| crystal | system | theory | isotropic aggregate V$_{S}$ [km/s] | Θ$_{D}$ (elastic) [K] | observed |
|---|---|---|---|---|---|
| wurtzite ZnS | +2.4% uniaxial strain parallel to [0001] | PBEsol | 2.867 | 354.8 | unstrained ZnS (phase not stated): Debye temperature 315 K (calorimetric, low-temperature limit); unstrained ZnS (sphalerite, F-43m): transverse speed of sound 2.56 km/s (mean value for mineral) |